Computed values

[HSE06@PBE] Ge3Si3N8 in P-6, -2.25% biaxial strain in the (0001) plane: computed band gap = 4.79 eV